amorphous InGaZnO4 (cooled at 3 K/ps), O atom (bonded to 1 In, 1 Ga and 1 Zn at 1.80 to 2.02 Å), defect-free, quenched sample 5 / r2SCAN (remark: such values missed their lab check; a learned potential made the glass) / quadrupole coupling C_Q of ¹⁷O: 5.47 MHz / field-gradient asymmetry η: 0.25